DFT results

- Y2ScZn3 (space group P4/mmm, No. 123): r²SCAN formation energy per atom -0.38 eV atom⁻¹
- Y2Fe2C3 (space group C2/m, No. 12): r²SCAN formation energy per atom -0.21 eV atom⁻¹
- SrCaNi4 (space group F-43m, No. 216): r²SCAN formation energy per atom 0.00 eV atom⁻¹
- RbYbSiS4 (space group P212121, No. 19): r2SCAN+rVV10 formation energy per atom -1.53 eV atom⁻¹
- CaYbNBr (space group R3m, No. 160): r²SCAN formation energy per atom -1.66 eV atom⁻¹
- SrY2Ni9 (space group R-3m): r²SCAN formation energy per atom -0.20 eV atom⁻¹
- La2Ir4GeAs3 (space group P-4m2, No. 115): r²SCAN formation energy per atom -0.88 eV atom⁻¹
- Li4FeW3O12 (space group P2, No. 3): r2SCAN+U formation energy per atom -2.22 eV atom⁻¹
- Ca3LuSb3 (space group Cc, No. 9): r2SCAN+rVV10 formation energy per atom -1.24 eV atom⁻¹
- Cs2KUF8 (space group I-4m2, No. 119): r2SCAN+U formation energy per atom -3.45 eV atom⁻¹
- hexagonal Laves phase NbFe2: r²SCAN formation energy per atom -0.02 eV atom⁻¹; vs experiment: formation enthalpy = -0.212 eV/atom (298 K)
- BaAg4 (space group Fmmm, No. 69): r²SCAN formation energy per atom -0.15 eV atom⁻¹
- Rh2TiIn (space group Fm-3m, No. 225): r²SCAN formation energy per atom -0.74 eV atom⁻¹
- Hf3Zr3Pt4 (space group Pm, No. 6): r²SCAN formation energy per atom -0.89 eV atom⁻¹
- LaIn3Te4 (space group R-3m): r2SCAN+rVV10 formation energy per atom -0.77 eV atom⁻¹
- NaLiCaI4 (space group Imma): r2SCAN+rVV10 formation energy per atom -1.59 eV atom⁻¹